Calculated properties

| Crystal | Symmetry | Theory | Remark | Result |
|---|---|---|---|---|
| Cs₂S(101̄1) slab | P6₃/mmc, no. 194 | r2SCAN+rVV10 | - | ionization potential 2.52 eV |
| Mo₂Y₅O₁₂ | C2/m, no. 12 | r2SCAN+rVV10 | the magnetic order is undecided | highest magnetic moment on any atom 0.20 Bohr magnetons; magnetization 0.05 T; lowest energy among non-FM spin configurations, referenced to FM 0.0 meV per magnetic atom |